Computed values

We ran PBEsol on randomly placed Si atoms on Rh sites in Rh (Fm-3m) (5.8 per 100 lattice sites) and found that its shortest distance from Si to the nearest Si is 2.90 Å, its shortest distance from Si to the nearest Rh is 2.45 Å and its shortest distance from Rh to the nearest Rh is 2.57 Å. We ran PBEsol on a random distribution of Hf on the Si sublattice of HfSi (Pnma) (6.2 defects per 100 lattice sites, i.e. 12% of the Si sublattice) and found that its shortest distance from Si to the nearest Si is 2.36 Å, its shortest distance from Si to the nearest Hf is 2.50 Å and its shortest distance from Hf to the nearest Hf is 2.62 Å. When randomly distributed Mo vacancies in Mo3Si (Pm-3n) (6.2 defects per 100 lattice sites, i.e. 8% of the Mo sublattice) is calculated with PBEsol, the shortest distance from Si to the nearest Si is 3.99 Å, the shortest distance from Si to the nearest Mo is 2.54 Å and the shortest distance from Mo to the nearest Mo is 2.34 Å. When randomly placed Si atoms on Ru sites in Ru (P63/mmc) (6.2 per 100 lattice sites) is calculated with PBEsol, the shortest distance from Si to the nearest Si is 2.76 Å, the shortest distance from Si to the nearest Ru is 2.53 Å and the shortest distance from Ru to the nearest Ru is 2.56 Å.